DFT results

## δ-WN (P-6m2)
DFT-LDA results
density of states N(E) averaged over approximately EF ± 0.2 eV: 0.477 states/eV per atom
⟨vF⟩: 7.483 10⁵ m/s
G_Hill: 191.6 GPa
Young's modulus (Voigt–Reuss–Hill average): 499.8 GPa
elastic stiffness c11: 717.0 GPa
elastic stiffness c12: 215.4 GPa
measured: WN (phase not stated): Young's modulus = 390 GPa (single crystal)

## IrRhCo2 (Cm)
WC results
density of states N(E) averaged over approximately EF ± 0.2 eV: 1.436 states/eV per atom
⟨vF⟩: 3.081 10⁵ m/s
spin polarisation near the Fermi level: -4.13 %
maximum local spin moment: 1.171 Bohr magnetons

## Mn2NF (R-3m)
DFT (r2SCAN) results
remark: not the ground state
density of states N(E) averaged over approximately EF ± 0.2 eV: 0.350 states/eV per atom
⟨vF⟩: 3.089 10⁵ m/s
spin polarisation near the Fermi level: -7.44 %
maximum local spin moment: 4.004 Bohr magnetons

## PtNi3Al4 (R3), +1% uniaxial strain along [0001], other dimensions held
AM05 results
density of states N(E) averaged over approximately EF ± 0.2 eV: 0.260 states/eV per atom

## PtNi3Ge4 (Pm), keeping the PtNi3Si4 lattice
DFT (PBEsol) results
density of states N(E) averaged over approximately EF ± 0.2 eV: 0.278 states/eV per atom

## BiRuAl2O6 (R3)
DFT (r2SCAN) results
density of states N(E) averaged over approximately EF ± 0.2 eV: 0.399 states/eV per atom
spin polarisation near the Fermi level: -99.99 %
maximum local spin moment: 0.807 Bohr magnetons

## VBC (P-6m2), (11-20) plane strained biaxially by -1.2%
DFT (r2SCAN) results
density of states N(E) averaged over approximately EF ± 0.2 eV: 0.563 states/eV per atom
⟨vF⟩: 4.699 10⁵ m/s

## D022-TiGa3 (I4/mmm)
r2SCAN+rVV10 results
density of states N(E) averaged over approximately EF ± 0.2 eV: 0.327 states/eV per atom
⟨vF⟩: 6.057 10⁵ m/s

## SrAuSi3 (I4mm), (001) plane strained biaxially by +0.75%
revPBE+D3(BJ) results
density of states N(E) averaged over approximately EF ± 0.2 eV: 0.257 states/eV per atom
energy relative to the unstrained structure: 1.197 meV per atom
average in-plane stress (tensile positive): 1.020 GPa

## Fe2SeTe (P4mm), (001) plane strained biaxially by -1.2%
DFT-LDA results
density of states N(E) averaged over approximately EF ± 0.2 eV: 0.870 states/eV per atom
⟨vF⟩: 2.471 10⁵ m/s
spin polarisation near the Fermi level: -18.77 %
maximum local spin moment: 1.643 Bohr magnetons
energy relative to the unstrained structure: 2.646 meV per atom
average in-plane stress (tensile positive): -2.263 GPa

## LiCaZn2 (F-43m)
DFT (r2SCAN) results
density of states N(E) averaged over approximately EF ± 0.2 eV: 0.547 states/eV per atom
⟨vF⟩: 4.813 10⁵ m/s

## Pd3Zn3SnGe (Pm), ε_biax = +3.6% in the (001) plane, all other strains zero
DFT (PBE) results
density of states N(E) averaged over approximately EF ± 0.2 eV: 0.306 states/eV per atom

## B2 MgAg (Pm-3m), ε_biax = +1.5% in the (111) plane, all other strains zero
DFT (PBE) results
density of states N(E) averaged over approximately EF ± 0.2 eV: 0.291 states/eV per atom
⟨vF⟩: 12.80 10⁵ m/s

## delta′-NbN, (0001) plane strained biaxially by +2.4%
DFT (PBEsol) results
density of states N(E) averaged over approximately EF ± 0.2 eV: 0.247 states/eV per atom
⟨vF⟩: 4.799 10⁵ m/s
energy relative to the unstrained structure: 26.15 meV per atom
average in-plane stress (tensile positive): 16.19 GPa

## PbGe (P63mc)
DFT (PBEsol) results
density of states N(E) averaged over approximately EF ± 0.2 eV: 0.176 states/eV per atom
⟨vF⟩: 4.906 10⁵ m/s

## Mn2NiCd (P4/mmm)
DFT (PBE) results
density of states N(E) averaged over approximately EF ± 0.2 eV: 0.736 states/eV per atom
⟨vF⟩: 3.720 10⁵ m/s
spin polarisation near the Fermi level: -46.55 %
maximum local spin moment: 3.589 Bohr magnetons

## Ti3Cu (Pm-3n)
DFT (PBEsol) results
remark: doubtful: the average over energy may be far from the value at the Fermi level itself, and can even change the other way
density of states N(E) averaged over approximately EF ± 0.2 eV: 1.274 states/eV per atom

## NaTl-type LiZn (Fd-3m)
DFT (PBEsol) results
density of states N(E) averaged over approximately EF ± 0.2 eV: 0.304 states/eV per atom
⟨vF⟩: 10.15 10⁵ m/s
G_Hill: 30.32 GPa
Young's modulus (Voigt–Reuss–Hill average): 75.32 GPa
elastic stiffness c11: 66.25 GPa
elastic stiffness c12: 39.85 GPa

## ZrCl3 (P63/mcm), (0001) plane strained biaxially by +0.8%
DFT-LDA results
remark: doubtful: the k-points may have missed a band edge, or a crossing of bands
density of states N(E) averaged over approximately EF ± 0.2 eV: 0.339 states/eV per atom

## CuSbS2 (R3m)
DFT (PBEsol) results
density of states N(E) averaged over approximately EF ± 0.2 eV: 0.553 states/eV per atom
⟨vF⟩: 4.783 10⁵ m/s

## rock-salt TiN (Fm-3m), -1% biaxial strain in the (001) plane
DFT (PBE) results
density of states N(E) averaged over approximately EF ± 0.2 eV: 0.397 states/eV per atom
⟨vF⟩: 7.376 10⁵ m/s

## Ru2Ir (C2/c)
DFT (PBE) results
density of states N(E) averaged over approximately EF ± 0.2 eV: 0.771 states/eV per atom

## TaSn (P63/mmc)
DFT (PBE) results
density of states N(E) averaged over approximately EF ± 0.2 eV: 1.015 states/eV per atom

## Mg7Li (P-6m2)
LAK results
density of states N(E) averaged over approximately EF ± 0.2 eV: 0.325 states/eV per atom